Computed values

diffusion of the interstitial O along the coincidence interface of NiAl(110) with Ru(0001), coincidence lattice with 8:15 surface cells, θ = 30°, ε(Ru) = -0.2%, -2.2% | RPBE (remark: the same calculation in r2SCAN missed its lab check; an idealized interface) | migration activation energy Ea,m parallel to [001]: 0.59 eV | migration activation energy Ea,m parallel to [1-10]: 0.48 eV | migration barrier along the easiest direction, referenced to bulk: 0.39 eV | migration barrier in the easiest direction minus the bulk's, plus the segregation energy: -0.24 eV
β-Si3N4(0001) (6.0 NH2, 6.0 NH per nm²) after NH2 → Cl exchange at 6.0 per nm², one impact of a neutral 50 eV Ar atom, θ = 0°, impact point 0.1 Å from the uppermost Si atom, impact parameter 1.00 Å to an Cl at +1.7 Å and 0.10 Å to an Si at −0.1 Å relative to the top, Ts = 0 K, at the instant of maximum projectile force | r²SCAN molecular dynamics (remark: one trajectory, not a mean) | force experienced by the projectile: 42.6 eV/Å | distance between the projectile and the nearest Cl atom: 1.59 Å | projectile depth d below the host's uppermost atom (d < 0 above it): -2.62 Å | kinetic energy (KE) of the impinging particle: 28.10 eV
hydroxylated monoclinic HfO2(-111), with 2.3 terminal OH and 2.3 bridging OH per nm², F atom (bonded to Ti; accepting an H bond from O; one of 2 alike) of intact adsorbed TiF4, coverage 0.76 per nm² | PBEsol ΔSCF on r²SCAN+rVV10 geometries (remark: its lab check passed, but had no case like this) | F 1s core ionization energy (relative to the vacuum level of the surface with no adsorbate, calibrated using one experimental peak): 689.77 eV
anatase TiO2 in I41/amd, N on O's site, net spin 1 μB at charge +2 and 0 μB at charge +1, in a metastable form at charge +2 | DD-r²SCAN (remark: one charge is never the lowest (negative U); the host also self-traps holes; from an extrapolated curve; such barriers missed their lab check, and real ones can be far lower) | classical hole trapping barrier from configuration-coordinate potential energy curves, defect charge +1 before capture: 0.33 eV
(101)-oriented alpha-cristobalite SiO2 with 4.9 Q3 Si-OH surface sites per nm², band of the torsion of OH bonded to B (mixed with the torsion of OH bonded to Si; the higher in wavenumber of 2 such; one mode per cell) at the reacting site before the step B-O-H* + Hf(NMe2)4 → B-O-Hf(NMe2)3* + HNMe2 (earlier: BCl3 binds at O-H and loses Cl as HCl, then H2O replaces the grafted group's Cl with OH, releasing HCl (twice)), A_cell = 1.6 nm² | r²SCAN+rVV10 (remark: such values missed their lab check in r2SCAN+rVV10) | harmonic wavenumber: 559 cm^-1
gaseous Sn(tBu)(NMe2)2, name: (tert-butyl)bis(dimethylamido)tin | G0W0@ωB97X-D3(BJ)//ωB97X-D3(BJ) (remark: not checked against measurements) | IE of occupied level 7, numbered from the top with degenerate levels merged: 9.8 eV | IE of occupied level 8, numbered from the top with degenerate levels merged: 11.0 eV | IE of occupied level 9, numbered from the top with degenerate levels merged: 11.8 eV | IE of occupied level 10, numbered from the top with degenerate levels merged: 12.7 eV | IE of occupied level 11, numbered from the top with degenerate levels merged: 13.0 eV | IE of occupied level 12, numbered from the top with degenerate levels merged: 13.4 eV
gas-phase reaction Ca(Me-amd)2 + H2O → Ca(OH)(Me-amd) + HMe-amd, Me-amd: N,N'-dimethylacetamidinato | ωB97M-V//PBE0-D3(BJ) (remark: not checked against measurements; the saddle lies below the separated products; the reactants first form a complex; the barrier from the reactants' complex may be much higher) | apparent Gibbs free energy barrier of the single step at 298 K and 1 bar, relative to infinitely separated reactants: -22 kJ/mol | apparent Gibbs free energy barrier of the single step at 500 K and 1 bar, relative to infinitely separated reactants: 6 kJ/mol | apparent Gibbs free energy barrier of the single step at 700 K and 1 bar, relative to infinitely separated reactants: 34 kJ/mol
In-Ga-Zn oxide (amorphous, 5:1:6 metal atomic ratio), In atom (neighbours O at 2.11, 2.16, 2.17 and 2.21 Å; H at 1.77 Å; nearest metal Zn at 2.98 Å; 1.77 Å from the defect) at an O vacancy holding two H (charge 0; as two H on metals; the missing O was bonded to 1 In and 2 Zn; nearest metals Zn at 1.9 Å, In at 2.1 Å, Zn at 2.1 Å, Zn at 2.8 Å and Zn at 3.0 Å) | HSE06 on r²SCAN geometries (remark: such values missed their lab check, which had only other elements; a learned potential made the glass; includes a lasting rearrangement of the glass) | QCC C_Q for In-115: 351 MHz | quadrupolar asymmetry: 0.55
aluminium nitride, carbon substitutional on aluminum, charge +2, Cs symmetry, local vibrational mode: the 3rd highest of 3, mostly of atoms other than the defect's C | r²SCAN (remark: may lie within the host's longitudinal optical band) | harmonic wavenumber: 929 cm^-1
gallium monoarsenide, tungsten interstitial, charge +3, spin 3/2, about Td symmetry, nucleus: Ga with 4 As at 2.37 to 2.53 Å and 1 W at 2.69 Å, 2.69 Å from the atom with the most spin, mean of 4 alike | HSE06 (remark: the isotropic part lacks core polarization) | smallest-magnitude principal value of the ⁶⁹Ga hyperfine tensor: -44.7 MHz | intermediate-magnitude principal value of the ⁶⁹Ga hyperfine tensor: -44.7 MHz | largest-magnitude principal value of the ⁶⁹Ga hyperfine tensor: -45.5 MHz
non-crystalline In-Zn oxide of metal composition In:Zn = 1:2, O atom (bonded to 2 In and 2 Zn; 3.14 Å from the defect) at interstitial H (charge +1; as a hydroxyl; nearest metals Zn at 2.3 Å, Zn at 2.4 Å, Zn at 2.5 Å, In at 2.6 Å and Zn at 2.7 Å) | r²SCAN (remark: not checked against measurements; a learned potential made the glass; includes a lasting rearrangement of the glass; without the cell's charged background, about 0.2 eV higher per unit of positive charge; with the core hole its sign may differ) | O 1s BE shift (initial state only) vs. mean O BE of the defect-free film: 0.12 eV | initial-state O 1s core-level shift (CLS) from the same atom's binding energy in the pristine structure: 0.07 eV
tetragonal strontium titanium trioxide in I4/mcm, ruthenium substitutional on titanium, charge +1, spin 3/2, about C1 symmetry, nucleus: O with 1 Ru at 1.95 Å, 1 Ti at 1.98 Å and 2 Sr at 2.68 to 2.69 Å, 1.95 Å from the atom with the most spin | DD-PBE0 on HSE06 geometries (remark: some of the distortion may be the host's own) | ¹⁷O A_iso: -1.53 MHz | anisotropic ¹⁷O hyperfine coupling constant b (A∥ = a + 2b): 3.34 MHz | e²qQ/h for ¹⁷O: -4.00 MHz | spin-up minus spin-down electron count in the atom's Voronoi cell: 0.117 electrons
freestanding HfO2 membrane with (001) faces and 6 cation layers, derived from the antipolar orthorhombic Pbca polymorph, a × b × c = 10.0 × 5.2 × 5.0 Å for indexing, unterminated, 1 Si_Hf in a 52 Å² surface cell, dopants in the surface-most cation layer | one-shot HSE06 on r²SCAN+rVV10 orbitals and geometries (remark: the same calculation in r2SCAN+rVV10 missed its lab check) | E_seg (vs. middle of the slab, negative = favorable): -2.308 eV per Si
MoF5 adsorbed on Mo(110) precovered with 10.7 Si per nm², 1.12 nm² cell | RPBE//rev-vdW-DF2 (remark: the same calculation in rev-vdW-DF2 missed its lab check on clean surfaces; a ligand has nearly left the adsorbed molecule; an adsorbed state may be short-lived; it may split as it lands) | ΔE_ads relative to the clean surface (positive = weaker adsorption): 0.95 eV
non-crystalline Ga-Zn oxide of metal composition Ga:Zn = 1:1, Zn atom (bonded to 4 O at 1.91 to 2.08 Å) (the higher in coupling of 2 such), non-defective cell, melt-quench realization 8 | HSE06 on r²SCAN geometries (remark: such values missed their lab check; a learned potential made the glass) | ⁶⁷Zn quadrupole coupling C_Q (eQV_zz/h): 25.0 MHz
short-circuited Mo(110)/Hf0.5Zr0.5O2(001)/Mo(110) capacitor with a polar Pca2_1 film, 8 cation planes thick, ordered alloy, bcc Mo strained to fit the film, single domain, polarization counted from cubic fluorite, with Ge in place of all the outermost cations at its top interface | r²SCAN+rVV10 (remark: not checked against measurements; an interface reacted; such voltages were far off in lab checks, mostly with the wrong sign) | built-in voltage Vbi (top minus bottom electron barrier, D = 0): 0.49 V
atomic F on the Co/Si-terminated CoSi(100) surface, 1.3 F atoms/nm², most stable site | r²SCAN+rVV10 on rescaled rev-vdW-DF2 geometries (remark: the same calculation in rev-vdW-DF2 missed its lab check on pure metals; the slab may have a lower magnetic state; the clean slab may be magnetic) | binding energy of F with respect to gaseous HF less half a H2 molecule, negative if exothermic: -1.30 eV
cubic diamond (carbon), substitutional chromium impurity, lowest-energy configuration for each charge state | HSE06 | ΔEf (q = 0) at a hydrostatic volume change ΔV/V0 = -1.5%: 437 meV | ΔEf (q = 0) at a hydrostatic volume change ΔV/V0 = +1.5%: -428 meV | change in defect formation energy at -2% biaxial strain in the (001) plane, most favorable orientation, charge state 0: 1007 meV | change in defect formation energy at +2% biaxial strain in the (001) plane, most favorable orientation, charge state 0: -1016 meV | formation energy at -1% strain under [110] uniaxial stress relative to the unstrained crystal, charge state 0, energetically most favourable orientation: 246 meV | formation energy at +1% strain under [110] uniaxial stress relative to the unstrained crystal, charge state 0, energetically most favourable orientation: -255 meV
boron monoarsenide in F-43m, As-site C in the core of the 30° As-core Shockley partial, Burgers vector 1/6⟨112⟩, line along ⟨110⟩, glide plane (111), core structure: glide set, with its core atoms paired along the line, one defect per 13.5 Å of line | r²SCAN (remark: this method missed its lab check in Si; the clean dislocation would itself be charged; includes the potential of a charged line, which depends on the cell) | defect–dislocation binding energy for q = -1, positive for attraction: 0.85 eV
bare Ta(110), ordered monolayer of the sulfonic acid C4H10O3S (R-SO3H → RSO3* + ½ H2, R = butyl), 3.72 molecules per nm², 2 per cell | r²SCAN+rVV10 on rev-vdW-DF2 geometries (remark: this kind of calculation missed its lab check; such changes were mostly too negative) | coating-induced work function change: -3.35 eV
AlH(CH3)2 on the Al/Rh-terminated (110) surface of RhAl at an initial PF3 coverage of 3.0 nm⁻², lateral cell area: 1.01 nm² | rev-vdW-DF2 | minimum adsorbate–surface Al–Rh distance: 2.55 Å | shortest bond from adsorbate Al to surface Al: 3.06 Å | minimum adsorbate–surface H–Rh distance: 1.65 Å | length of the Al–C bond in the adsorbed state: 1.98 Å | length of the Al–H bond in the adsorbed state: 2.01 Å
In-Ga-Zn oxide (amorphous, 5:1:3 metal atomic ratio), O atom (of those within 4 Å) whose 1s level changes most at an O vacancy holding two H (charge 0) | LAK ΔSCF on r²SCAN geometries (remark: not checked against measurements; a learned potential made the glass; some sites include a lasting rearrangement of the glass) | O 1s BE shift vs. the defect-free film's O mean (average of 6 sites): -0.17 eV | O 1s core-level binding energy shift relative to the O average in the defect-free film (minimum over 6 sites): -0.96 eV | O 1s core-level binding energy shift relative to the O average in the defect-free film (maximum over 6 sites): 0.40 eV | 1σ width of the O 1s core-level shift (CLS) distribution for 6 sites: 0.57 eV
solid Cu2O in Pn-3m, etch reaction 1/2 Cu2O(s) + HCl(g) + 2 PMe3(g) → CuCl(PMe3)2(g) + 0.5 H2O(g) | r²SCAN+rVV10 | overall energy of reaction per atom etched: -1.65 eV
SiO2 on Si0.75Ge0.25(110) strained to the silicon lattice, Si dangling bond (backed by three Si, a centre of the Pb family) near the interface, 0.7 Å into the Si0.75Ge0.25 from interface 2, total charge 0, reaction: Si-H + H2O → Si-OH + H2 | HSE06 + transition-state theory with a kT/h prefactor (remark: one path at one site in one model; the bonds that change differ from those named; the products have a lower arrangement; not checked against measurements) | log10 of the ZPE-corrected reverse rate constant in s⁻¹ at 125 °C: 0.4 | log10 of the ZPE-corrected reverse rate constant in s⁻¹ at 400 °C: 5.7
copper dialuminide in I4/mcm, rhenium diffusion via vacancies, Al-site substitutional–vacancy pair, vacancy also on the Al site | optB86b-vdW on r²SCAN geometries (remark: not checked against measurements; activation energies built on it missed their lab check) | migration barrier within the (110) plane: 1.16 eV | upper bound on the barrier to 3D long-range migration, Em: 1.25 eV | highest saddle-point energy for solute jumps, relative to the most stable solute–vacancy pair: 1.16 eV
*RhCl3 → *RhCl2 + *Cl on CH3*-precovered Rh(111), 7.0 CH3* nm⁻², lateral cell area: 1.01 nm² | r²SCAN+rVV10//rev-vdW-DF2 (remark: the same calculation in rev-vdW-DF2 missed its lab check on clean surfaces' barriers; the saddle has no imaginary mode on a rigid slab; the slab's lower magnetic state isn't used) | energy barrier for the surface reaction from the adsorbed initial state: 0.66 eV | energy of the activated complex relative to the reactant in the gas phase: -3.20 eV
4H-carborundum in P6_3mc, silicon-site vacancy neighboring a fluorine interstitial, k configuration on the Si sublattice, M(q = -1) = 2 μ_B, M(q = -2) = 1 μ_B | r²SCAN (remark: the spin is unsure; such values missed their lab check) | relaxation energy in charge state -1, from the equilibrium geometry of charge state -2: 0.32 eV | Huang-Rhys parameter for charge state -1, from the relaxed geometry of charge state -2: 6.5 | effective phonon energy ħΩ in charge state -1, along the -1/-2 configuration coordinate: 39 meV | relaxation energy in charge state -2, from the equilibrium geometry of charge state -1: 0.32 eV | Huang-Rhys parameter for charge state -2, from the relaxed geometry of charge state -1: 5.7 | effective phonon energy ħΩ in charge state -2, along the -1/-2 configuration coordinate: 46 meV
TiSi2 in Cmcm, Sb migration by the vacancy mechanism, on Si's site, paired with a vacancy of Si, axes a < c < b | optB86b-vdW on r²SCAN geometries (remark: the same calculation in r2SCAN missed its lab check) | extrinsic diffusion activation energy (fixed vacancy concentration): 0.30 eV
substitutional hydrogen on an oxygen site, H_O, in amorphous indium tin zinc oxide (In:Sn:Zn = 3:1:2), averaged over sites | r²SCAN (remark: a learned potential made the glass; not checked against measurements) | reaction energy per H for filling the vacancy from H2 gas (negative = favorable), charge state +2 when empty and +1 when filled, Fermi level at the CBM: 0.15 eV
the reaction Ni(CH2CHCH2)(Cp)* → Ni(cyclo[CCHCHCHCH])(CH2CHCH2)* + H* on Ni-terminated δ-Ni2Si(100) (axes b < a < c) precovered with 5.7 CH3 per nm², 1.05 nm² cell | optB88-vdW//rev-vdW-DF2 (remark: the same calculation in rev-vdW-DF2 missed its lab check on clean surfaces' barriers; the layer rearranges into a higher form than its reference, and a lower one may exist; the barrier may be too low, as DFT didn't follow the whole path; it binds differently on the clean surface) | transition-state energy relative to that on the clean surface, both referenced to the gas phase: 1.29 eV
Si nitride Si-N bond cleavage by HF2⁻ (Si(OH)3-NHSiH3 cluster, aqueous phase), 1 M etchant, 4 more waters treated explicitly, associative channel | PBE0-D3(BJ)/SMD//B3LYP-D4 (remark: this method missed its lab check; the change with temperature is unreliable; ωB97M-V's Si-N barriers are far below those from measured etch rates) | log10 of the reaction rate per bond in 1/s from the Eyring equation at 80 °C with 1 M etchant: 4.3
In-Ga-Zn oxide (amorphous, 2:1:3 metal atomic ratio), O atom (bonded to 1 Ga and 2 Zn; 2.83 Å from the defect) at an O vacancy holding one H (charge -1; as H on metal; the missing O was bonded to 1 Ga and 3 Zn; nearest metals Ga at 1.8 Å, Zn at 1.9 Å, Zn at 2.5 Å, Zn at 2.9 Å and Zn at 3.3 Å) | HSE06 on r²SCAN geometries (remark: such values missed their lab check; a learned potential made the glass; it may ionize in a larger cell; metals trap two of the electrons, and in HSE06 such forms are almost never as stable as charge +1) | ¹⁷O QCC (C_Q): 4.06 MHz